Computed values

formula & symmetry & system & functional & remark & result \\
\hline
rock-salt aluminium arsenide & Fm$\bar{3}$m, cubic & (001) surface, 13.1-Å-thick slab & SCAN & doubtful: it includes the strain energy of another functional's geometry & surface energy γ 0.5 J/m² \\
Bi$_2$Sb$_2$SeTe$_5$ & Cm, monoclinic & neutral bismuth vacancy (V$_{\mathrm{Bi}}$) (site 1 of 2), 30 atoms/cell & PBE+D3(BJ) & - & average outward relaxation of the first-neighbor shell around the defect -0.102 angstrom; displacement d$_{max}$ of the most displaced host atom 0.214 angstrom \\